1. LuAlH6 (R-3m): HSEsol computed smallest direct gap 3.628 eV
2. Na5H4F (R-3m), under biaxial strain of -0.5% in the (0001) plane: mBJ computed smallest direct gap 7.665 eV
3. AlBiS (Pnma): DFT (PBEsol) formation energy -0.52 eV/atom
4. FeN (I4/mmm): DFT (LDA) density of states within about 0.4 eV of the Fermi level 1.236 states/eV per atom, largest spin moment on one atom 1.786 μB